{"formula": "(110)-oriented cubic NaBa₂O₆I surface", "sg": "Fm-3m, #225", "case": "5.9 Å thick film", "xc": "HSE06", "mean NN distance [Å]": 2.068, "slab thickness between the outermost nuclei [Å]": 5.077, "smallest interatomic separation [Å]": 1.828}
{"formula": "(11-20)-oriented rhombohedral Co₂AgCu surface", "sg": "R-3m, #166", "case": "7.7 Å thick film", "xc": "r2SCAN", "mean NN distance [Å]": 2.443, "slab thickness between the outermost nuclei [Å]": 7.284, "smallest interatomic separation [Å]": 2.330}